Relaxed structures from a DFT study of these cases:
- the reaction Cu(acnac)* + Hacnac(g) → Cu(acnac)2* + H* (on O) (acnac = 4-iminopent-2-en-2-olate) at a top Cu atom (originally bonded to 3 O) on bare CuO(111)
- the reaction Cu(acnac)2* + 2 H* (on O) → Cu vacancy holding 2 H + Cu(acnac)2(g) (acnac = 4-iminopent-2-en-2-olate) at a top Cu atom (originally bonded to 3 O) on bare CuO(111)
- the reaction Cu* + 2 Hacnac(g) → Cu vacancy holding 2 H + Cu(acnac)2(g) (acnac = 4-iminopent-2-en-2-olate) at a top Cu atom (originally bonded to 3 O) on bare CuO(111)
- the etch reaction CuO(s) + 2 Hacnac(g) → Cu(acnac)2(g) + H2O(g) (acnac = 4-iminopent-2-en-2-olate) of bulk CuO (P21/c)
- a top Cu atom (originally bonded to 3 O) carrying 1 acnac (the surface has 1 H on its O atoms; acnac = 4-iminopent-2-en-2-olate) on bare CuO(111)
- a top Cu atom (originally bonded to 3 O) carrying 2 acnac (the surface has 2 H on its O atoms; acnac = 4-iminopent-2-en-2-olate) on bare CuO(111)

They can include metastable forms and reference structures, such as a clean host or a free molecule. Learned potentials proposed many of the starting structures, and made any amorphous part.

A slab (C10Cu64H18N2O66), relaxed in r2SCAN+rVV10 with the first 32 atoms held:
160
Lattice="11.4928 0 0 -4.6043 12.0532 0 0 0 27.5" pbc="T T F"
O -0.957 4.084 6
O 1.908 4.104 6.036
O 4.789 4.084 6
O 7.654 4.104 6.036
O -3.258 10.11 6.002
O -0.391 10.13 6.024
O 2.489 10.11 6.002
O 5.355 10.13 6.024
Cu 0.477 5.282 6.406
Cu 3.379 5.284 6.414
Cu 6.224 5.282 6.406
Cu 9.125 5.284 6.414
Cu -1.823 11.306 6.404
Cu 1.077 11.31 6.412
Cu 3.924 11.306 6.404
Cu 6.823 11.31 6.412
Cu 1.653 2.388 6.542
Cu 4.533 2.367 6.522
Cu 7.399 2.388 6.542
Cu 10.28 2.367 6.522
Cu -0.644 8.418 6.542
Cu 2.236 8.392 6.523
Cu 5.103 8.418 6.542
Cu 7.982 8.392 6.523
O 1.373 0.529 6.86
O 4.236 0.52 6.859
O 7.12 0.529 6.86
O 9.982 0.52 6.859
O 1.934 6.548 6.859
O 7.68 6.548 6.859
O -0.93 6.558 6.861
O 4.816 6.558 6.861
O 4.569 2.566 8.45
O 10.318 2.584 8.44
O 2.293 8.61 8.439
O 8.049 8.618 8.435
O 1.672 2.553 8.47
O 7.422 2.558 8.466
O -0.601 8.588 8.463
O 5.148 8.588 8.462
Cu 1.399 0.703 8.834
Cu 4.262 0.722 8.837
Cu 7.135 0.708 8.824
Cu 10.014 0.747 8.809
Cu -0.886 6.748 8.83
Cu 4.858 6.745 8.822
Cu 1.984 6.78 8.819
Cu 7.736 6.789 8.809
Cu 0.264 3.789 8.887
Cu 3.111 3.758 8.87
Cu 6.006 3.782 8.88
Cu 8.857 3.772 8.856
Cu -2.007 9.806 8.928
Cu 0.828 9.785 8.9
Cu 3.731 9.807 8.893
Cu 6.583 9.791 8.876
O 4.549 4.944 9.346
O 1.7 4.973 9.348
O 7.441 4.98 9.325
O -1.197 4.95 9.352
O -3.474 10.955 9.395
O -0.579 10.973 9.432
O 2.273 10.956 9.375
O 5.164 10.991 9.353
O 7.161 1.031 10.74
O 10.026 1.004 10.75
O 4.935 7.064 10.741
O 7.799 7.053 10.746
O 1.429 1.025 10.755
O 4.273 0.988 10.777
O 2.036 7.046 10.762
O -0.804 7.054 10.751
Cu -0.033 2.186 11.203
Cu 2.866 2.209 11.239
Cu 5.697 2.193 11.204
Cu 8.602 2.207 11.212
Cu 7.467 5.239 11.248
Cu 3.47 8.222 11.24
Cu -2.256 8.253 11.243
Cu 1.742 5.23 11.28
Cu -1.137 5.251 11.267
Cu 4.609 5.255 11.26
Cu 6.394 8.25 11.254
Cu 0.622 8.264 11.271
Cu 5.211 11.248 11.288
Cu -3.404 11.268 11.313
Cu 2.335 11.271 11.287
Cu -0.543 11.213 11.412
O 7.143 3.401 11.635
O 10.038 3.402 11.635
O 1.396 3.394 11.669
O 4.292 3.408 11.677
O 4.918 9.415 11.68
O -0.82 9.387 11.774
O 2.079 9.439 11.758
O 7.812 9.444 11.786
O -1.11 5.391 13.241
O 1.819 5.443 13.242
O 7.457 5.468 13.215
O 4.667 5.562 13.216
O -3.335 11.511 13.248
O 2.411 11.527 13.214
H -0.988 8.6 13.336
O 5.304 11.495 13.252
O -0.418 11.687 13.258
Cu 5.635 0.775 13.624
Cu 10.127 3.545 13.561
Cu 1.524 3.612 13.585
Cu 7.221 3.636 13.554
Cu 4.414 3.79 13.644
Cu -2.536 6.664 13.599
Cu 0.349 6.656 13.65
Cu 6.076 6.755 13.645
Cu 5.003 9.668 13.583
Cu -0.13 0.718 13.686
Cu 2.709 0.72 13.701
Cu 8.462 0.703 13.698
Cu 3.223 6.78 13.678
Cu -3.558 9.645 13.741
Cu 1.942 9.704 13.68
O 7.533 7.833 14.034
O -1.094 7.863 13.99
O 7.062 1.927 14.106
O 1.755 7.869 14.086
O 4.714 7.948 14.133
O 1.302 1.909 14.171
O 9.93 1.856 14.166
O 4.193 2.053 14.311
H 4.404 1.942 15.254
N 1.48 10.047 15.747
H 1.357 9.033 15.807
C -3.253 9.871 15.947
H 3.824 8.719 15.967
Cu -0.2 10.991 15.95
H 6.303 11.678 16.037
H 7.238 9.485 16.114
C -3.085 11.269 16.205
N -1.916 11.85 16.183
H 0.412 1.061 16.347
H 7.983 7.26 16.301
C -2.206 8.967 16.321
O 5.311 0.646 16.362
H 2.645 0.782 16.427
H -1.761 6.893 16.449
O -0.999 9.291 16.446
C 2.603 10.449 16.372
C 0.293 0.001 16.57
C 6.549 0.78 16.649
H 6.343 2.902 16.683
C -2.563 7.572 16.736
C 2.878 11.785 16.658
H 8.021 2.328 16.817
C 3.583 9.397 16.792
H 3.865 12.024 17.033
C 6.989 2.137 17.11
H 4.502 9.837 17.18
H 3.131 8.793 17.585
H -4.501 11.926 17.641
H -2.643 7.561 17.828
H 6.914 2.187 18.201

A slab (C10Cu64H18N2O66), relaxed in r2SCAN+rVV10 with the first 32 atoms held:
160
Lattice="11.4928 0 0 -4.6043 12.0532 0 0 0 27.5" pbc="T T F"
O -0.957 4.084 6
O 1.908 4.104 6.036
O 4.789 4.084 6
O 7.654 4.104 6.036
O -3.258 10.11 6.002
O -0.391 10.13 6.024
O 2.489 10.11 6.002
O 5.355 10.13 6.024
Cu 0.477 5.282 6.406
Cu 3.379 5.284 6.414
Cu 6.224 5.282 6.406
Cu 9.125 5.284 6.414
Cu -1.823 11.306 6.404
Cu 1.077 11.31 6.412
Cu 3.924 11.306 6.404
Cu 6.823 11.31 6.412
Cu 1.653 2.388 6.542
Cu 4.533 2.367 6.522
Cu 7.399 2.388 6.542
Cu 10.28 2.367 6.522
Cu -0.644 8.418 6.542
Cu 2.236 8.392 6.523
Cu 5.103 8.418 6.542
Cu 7.982 8.392 6.523
O 1.373 0.529 6.86
O 4.236 0.52 6.859
O 7.12 0.529 6.86
O 9.982 0.52 6.859
O 1.934 6.548 6.859
O 7.68 6.548 6.859
O -0.93 6.558 6.861
O 4.816 6.558 6.861
O 10.322 2.583 8.44
O 2.293 8.614 8.437
O 8.051 8.618 8.435
O 1.676 2.552 8.469
O 4.573 2.563 8.452
O 7.426 2.557 8.466
O -0.601 8.589 8.463
O 5.148 8.586 8.462
Cu 1.402 0.7 8.835
Cu 4.264 0.719 8.843
Cu 7.135 0.708 8.824
Cu 10.015 0.745 8.809
Cu -0.885 6.75 8.829
Cu 4.86 6.743 8.824
Cu 1.985 6.785 8.814
Cu 7.738 6.789 8.81
Cu 0.268 3.789 8.882
Cu 3.116 3.757 8.867
Cu 6.01 3.78 8.883
Cu 8.861 3.772 8.855
Cu -2.006 9.806 8.932
Cu 0.827 9.787 8.902
Cu 3.732 9.807 8.892
Cu 6.584 9.789 8.877
O -1.192 4.95 9.346
O 1.706 4.976 9.335
O 7.445 4.98 9.325
O 4.553 4.941 9.351
O -3.474 10.953 9.398
O -0.579 10.972 9.441
O 2.274 10.956 9.375
O 5.165 10.989 9.353
O 7.161 1.031 10.739
O 10.026 1.001 10.749
O 4.937 7.062 10.743
O 7.802 7.054 10.747
O 1.433 1.022 10.755
O 4.276 0.986 10.786
O -0.803 7.055 10.75
O 2.036 7.051 10.754
Cu -0.03 2.184 11.195
Cu 2.869 2.208 11.237
Cu 5.7 2.191 11.212
Cu 8.603 2.205 11.21
Cu 7.474 5.239 11.249
Cu 3.472 8.221 11.238
Cu -1.131 5.248 11.261
Cu 1.751 5.234 11.264
Cu 4.616 5.253 11.265
Cu 6.396 8.248 11.258
Cu -2.255 8.254 11.25
Cu 0.621 8.266 11.271
Cu 5.207 11.245 11.287
Cu -3.406 11.267 11.317
Cu 2.328 11.274 11.287
Cu -0.545 11.212 11.427
O 1.399 3.401 11.641
O 7.146 3.402 11.635
O 10.041 3.399 11.625
O 4.295 3.406 11.687
O 4.919 9.411 11.683
O -0.82 9.385 11.786
O 2.08 9.439 11.758
O 7.812 9.444 11.793
O -1.095 5.379 13.232
O 1.839 5.446 13.224
O 7.473 5.468 13.215
O 4.681 5.554 13.221
O 2.394 11.533 13.213
O -3.348 11.51 13.255
O 5.287 11.493 13.251
O -0.433 11.681 13.278
H -0.973 8.59 13.35
Cu 5.613 0.776 13.647
Cu 10.124 3.537 13.552
Cu 1.519 3.621 13.556
Cu 7.226 3.637 13.553
Cu 4.406 3.784 13.649
Cu 0.371 6.644 13.631
Cu -2.521 6.656 13.594
Cu 5.001 9.665 13.586
Cu -0.154 0.712 13.676
Cu 2.69 0.727 13.698
Cu 8.443 0.704 13.697
Cu 3.242 6.777 13.684
Cu 6.09 6.757 13.652
Cu 1.977 9.702 13.68
Cu -3.568 9.653 13.752
O -1.07 7.835 13.984
O 7.554 7.839 14.039
O 1.272 1.92 14.108
O 7.044 1.932 14.104
O 1.769 7.864 14.099
O 4.724 7.947 14.147
O 9.911 1.853 14.159
O 4.153 2.048 14.311
H 4.249 1.921 15.269
H 1.643 8.988 15.785
N 1.662 10.012 15.761
Cu -0.091 10.873 15.938
H 4.027 8.782 16.022
C -3.229 9.911 16.013
O -1.811 11.82 16.106
H 0.684 1.156 16.175
H 7.916 7.297 16.216
H 7.245 9.599 16.221
C -2.961 11.294 16.183
H 6.439 11.824 16.186
O 5.341 0.559 16.298
C -2.221 8.942 16.347
N -0.96 9.241 16.397
C 2.76 10.493 16.382
C 0.508 0.149 16.552
C 6.554 0.774 16.623
H 6.214 2.878 16.642
H -1.897 6.835 16.586
H -0.377 8.432 16.579
C 2.95 11.84 16.663
H 7.92 2.411 16.835
C -2.678 7.576 16.762
C 3.8 9.504 16.815
H 8.518 0.089 17.053
C 6.892 2.156 17.093
H 4.718 10.001 17.129
H 0.458 0.185 17.646
H 3.415 8.941 17.671
H 8.589 7.594 17.833
H 6.778 2.203 18.18

A slab (C10Cu64H18N2O66), relaxed in r2SCAN+rVV10 with the first 32 atoms held:
160
Lattice="11.4928 0 0 -4.6043 12.0532 0 0 0 27.5" pbc="T T F"
O -0.957 4.084 6
O 1.908 4.104 6.036
O 4.789 4.084 6
O 7.654 4.104 6.036
O -3.258 10.11 6.002
O -0.391 10.13 6.024
O 2.489 10.11 6.002
O 5.355 10.13 6.024
Cu 0.477 5.282 6.406
Cu 3.379 5.284 6.414
Cu 6.224 5.282 6.406
Cu 9.125 5.284 6.414
Cu -1.823 11.306 6.404
Cu 1.077 11.31 6.412
Cu 3.924 11.306 6.404
Cu 6.823 11.31 6.412
Cu 1.653 2.388 6.542
Cu 4.533 2.367 6.522
Cu 7.399 2.388 6.542
Cu 10.28 2.367 6.522
Cu -0.644 8.418 6.542
Cu 2.236 8.392 6.523
Cu 5.103 8.418 6.542
Cu 7.982 8.392 6.523
O 1.373 0.529 6.86
O 4.236 0.52 6.859
O 7.12 0.529 6.86
O 9.982 0.52 6.859
O 1.934 6.548 6.859
O 7.68 6.548 6.859
O -0.93 6.558 6.861
O 4.816 6.558 6.861
O 4.582 2.569 8.444
O 10.326 2.583 8.441
O 2.289 8.616 8.438
O 8.045 8.614 8.437
O 1.684 2.551 8.469
O 7.433 2.553 8.469
O -0.605 8.592 8.47
O 5.141 8.593 8.46
Cu 1.396 0.701 8.832
Cu 4.264 0.726 8.827
Cu 7.137 0.704 8.834
Cu 10.012 0.747 8.811
Cu -0.879 6.75 8.831
Cu 4.869 6.75 8.82
Cu 1.996 6.781 8.807
Cu 7.739 6.782 8.809
Cu 0.274 3.787 8.882
Cu 3.124 3.762 8.859
Cu 6.019 3.782 8.883
Cu 8.868 3.77 8.862
Cu -2.016 9.811 8.917
Cu 0.826 9.791 8.902
Cu 3.726 9.81 8.902
Cu 6.577 9.789 8.878
O 1.711 4.972 9.33
O 4.563 4.95 9.342
O 7.453 4.974 9.337
O -1.183 4.953 9.352
O -3.48 10.952 9.394
O -0.586 10.973 9.441
O 2.267 10.955 9.398
O 5.161 10.992 9.358
O 1.425 1.021 10.75
O 10.019 1.004 10.75
O 2.079 7.03 10.745
O 7.806 7.038 10.749
O 4.964 7.071 10.737
O 4.276 1.018 10.755
O 7.162 1.025 10.753
O -0.789 7.065 10.763
Cu -0.038 2.183 11.198
Cu 2.859 2.213 11.226
Cu 5.705 2.197 11.212
Cu 8.601 2.205 11.222
Cu 3.499 8.22 11.248
Cu 1.766 5.215 11.259
Cu 7.489 5.227 11.266
Cu -1.12 5.25 11.27
Cu 4.63 5.273 11.257
Cu -2.265 8.211 11.256
Cu 0.679 8.219 11.275
Cu 6.411 8.248 11.273
Cu -3.419 11.267 11.315
Cu 2.32 11.271 11.32
Cu 5.2 11.252 11.296
Cu -0.539 11.288 11.402
O 1.391 3.391 11.646
O 4.292 3.433 11.634
O 10.038 3.407 11.628
O 7.145 3.396 11.654
O 4.939 9.417 11.683
O -0.794 9.421 11.796
O 2.094 9.427 11.772
O 7.846 9.433 11.786
H -0.829 9.299 12.772
O -1.082 5.397 13.238
O 1.852 5.418 13.209
O 4.674 5.485 13.213
O 7.53 5.452 13.219
O -3.368 11.529 13.239
O 2.344 11.523 13.248
O 5.248 11.492 13.256
O -0.475 11.659 13.262
Cu 1.504 3.607 13.566
Cu 7.253 3.627 13.571
Cu 10.112 3.551 13.558
Cu 4.36 3.658 13.559
Cu 0.401 6.624 13.629
Cu 4.967 9.654 13.589
Cu -0.184 0.719 13.675
Cu 8.399 0.698 13.704
Cu 2.68 0.776 13.682
Cu 5.555 0.792 13.705
Cu -2.505 6.664 13.662
Cu 3.272 6.74 13.662
Cu 6.106 6.727 13.665
Cu 1.932 9.667 13.703
Cu -3.616 9.677 13.757
O 1.797 7.825 14.03
O -1.012 7.888 13.954
O 7.021 1.936 14.136
O 9.872 1.862 14.143
O 4.711 7.934 14.131
O 7.574 7.853 14.051
O 1.228 1.926 14.153
O 4.114 2.008 14.211
H -0.885 8.287 14.832
O 1.328 10.134 15.617
H 3.62 8.696 15.845
Cu -0.359 11.128 15.885
C -3.485 10.067 16.023
H 4.91 1.552 16.127
H 6.137 11.947 16.127
N -2.072 12.005 16.148
O -1.217 9.396 16.224
H 6.999 9.721 16.224
C -3.257 11.469 16.224
H 2.527 0.953 16.324
C -2.458 9.135 16.304
N 5.287 0.633 16.352
H 0.309 1.298 16.364
H -2.095 7.032 16.485
H 7.67 7.488 16.502
C 2.312 10.287 16.475
C 0.161 0.248 16.614
H 8.006 2.08 16.627
C -2.823 7.775 16.816
C 3.128 9.067 16.75
C 6.476 0.634 16.882
H 2.458 8.267 17.075
C 2.599 11.482 17.091
H 6.463 2.768 17.157
C 7.138 1.921 17.272
H 3.878 9.258 17.517
H 0.009 0.147 17.694
H 3.468 11.524 17.734
H -2.778 7.817 17.91
H 7.484 1.869 18.307

A slab (C10Cu64H18N2O66, net moment 2 μB), relaxed in r2SCAN+rVV10 with the first 32 atoms held:
160
Lattice="11.4928 0 0 -4.6043 12.0532 0 0 0 27.5" pbc="T T F"
O -0.957 4.084 6
O 1.908 4.104 6.036
O 4.789 4.084 6
O 7.654 4.104 6.036
O -3.258 10.11 6.002
O -0.391 10.13 6.024
O 2.489 10.11 6.002
O 5.355 10.13 6.024
Cu 0.477 5.282 6.406
Cu 3.379 5.284 6.414
Cu 6.224 5.282 6.406
Cu 9.125 5.284 6.414
Cu -1.823 11.306 6.404
Cu 1.077 11.31 6.412
Cu 3.924 11.306 6.404
Cu 6.823 11.31 6.412
Cu 1.653 2.388 6.542
Cu 4.533 2.367 6.522
Cu 7.399 2.388 6.542
Cu 10.28 2.367 6.522
Cu -0.644 8.418 6.542
Cu 2.236 8.392 6.523
Cu 5.103 8.418 6.542
Cu 7.982 8.392 6.523
O 1.373 0.529 6.86
O 4.236 0.52 6.859
O 7.12 0.529 6.86
O 9.982 0.52 6.859
O 1.934 6.548 6.859
O 7.68 6.548 6.859
O -0.93 6.558 6.861
O 4.816 6.558 6.861
O 4.576 2.576 8.436
O 10.32 2.589 8.439
O 2.285 8.61 8.441
O 8.04 8.609 8.443
O 1.677 2.559 8.467
O 7.426 2.56 8.464
O -0.611 8.592 8.471
O 5.14 8.584 8.467
Cu 1.404 0.714 8.83
Cu 4.269 0.731 8.814
Cu 7.148 0.708 8.822
Cu 10.022 0.751 8.809
Cu 4.846 6.74 8.832
Cu -0.89 6.752 8.832
Cu 1.977 6.776 8.816
Cu 7.723 6.773 8.817
Cu 0.266 3.789 8.889
Cu 3.116 3.764 8.869
Cu 6.01 3.785 8.89
Cu 8.859 3.772 8.868
Cu -2.02 9.816 8.908
Cu 0.824 9.789 8.895
Cu 3.725 9.807 8.896
Cu 6.576 9.792 8.87
O 5.159 10.994 9.346
O 4.552 4.943 9.359
O -1.192 4.955 9.357
O 1.7 4.967 9.356
O 7.444 4.97 9.359
O -3.481 10.97 9.375
O -0.588 10.975 9.431
O 2.266 10.959 9.376
O 4.307 1.029 10.728
O 7.196 1.027 10.734
O 10.057 1.004 10.746
O 1.461 1.032 10.753
O 2.02 7.037 10.757
O 7.763 7.018 10.766
O -0.825 7.072 10.77
O 4.895 7.051 10.76
Cu -0.005 2.182 11.222
Cu 2.894 2.225 11.231
Cu 5.737 2.213 11.172
Cu 8.632 2.207 11.218
Cu -2.299 8.21 11.228
Cu 3.444 8.228 11.237
Cu 6.349 8.225 11.237
Cu 1.724 5.21 11.285
Cu 4.587 5.242 11.294
Cu 7.452 5.205 11.303
Cu -1.164 5.256 11.272
Cu 0.634 8.24 11.287
Cu -3.408 11.287 11.299
Cu 2.309 11.293 11.291
Cu 5.207 11.252 11.283
Cu -0.516 11.308 11.382
O 10.07 3.403 11.635
O 1.418 3.374 11.713
O 4.327 3.399 11.662
O 7.178 3.369 11.666
O 4.897 9.418 11.664
O 7.79 9.436 11.657
O 2.051 9.468 11.748
O -0.841 9.444 11.802
H -0.888 9.308 12.778
O -1.22 5.418 13.235
O 1.73 5.445 13.216
O 5.273 11.484 13.242
O 2.327 11.581 13.242
O -0.404 11.717 13.227
O 4.586 5.487 13.251
O 7.408 5.456 13.262
O -3.336 11.481 13.263
Cu 1.511 3.623 13.648
Cu 10.077 3.561 13.561
Cu 0.242 6.641 13.608
Cu 4.949 9.647 13.572
Cu 7.782 9.628 13.573
Cu -0.138 0.696 13.719
Cu 8.436 0.721 13.673
Cu 2.73 0.772 13.71
Cu 5.579 0.785 13.736
Cu 4.452 3.639 13.667
Cu 7.114 3.626 13.659
Cu 3.166 6.729 13.658
Cu 6.001 6.748 13.717
Cu 8.85 6.676 13.699
Cu 2.103 9.679 13.688
O 1.662 7.862 13.895
O -1.19 7.927 13.957
O 9.908 1.851 14.121
O 7.473 7.919 14.116
O 1.292 1.89 14.197
O 7.001 1.884 14.198
O 4.596 7.962 14.175
O 4.235 1.934 14.29
H -1.088 8.256 14.869
H -2.101 10.772 15.522
H 3.563 9.528 15.743
N 2.56 9.713 15.737
H -1.492 4.776 15.873
Cu 1.49 8.05 16.101
O -0.098 9.219 16.139
H 4.283 11.638 16.058
H -0.442 3.379 16.273
H 4.241 3.842 16.287
H 5.099 5.4 16.312
O 0.221 6.574 16.32
C -0.164 10.474 16.324
C 2.265 10.917 16.274
C 0.496 5.329 16.424
H 3.909 7.263 16.445
C -1.545 11.047 16.425
H 3.062 0.079 16.519
H 7.701 0.83 16.499
C -0.691 4.411 16.523
C 1.781 4.788 16.471
C 2.964 5.564 16.541
N 2.97 6.875 16.47
C 0.951 11.323 16.464
H 1.876 3.714 16.569
C 3.383 11.841 16.645
H 5.373 0.3 16.738
C 4.265 4.837 16.738
H -2.067 10.598 17.273
H -1.081 4.44 17.545
H 3.635 11.696 17.701
H 4.451 4.714 17.809
